Task: estimate the PBE0-D3(BJ)/SMD//B3LYP-D4 with no outer waters result for the aqueous conversion of [Zr(C8H4O4)(OH)2(H2O)3] (capped octahedral, singlet, ligand bound by 2 carboxyl O) to [Zr(C8H4O4)(OH)2(H2O)2] (octahedral, singlet, ligand bound by 2 carboxyl O) (balanced by liquid water; ligand, in any protonation state: phthalate) (remark: not checked against measurements).
Answer: standard Gibbs free energy change at 25 °C -11.7 kJ/mol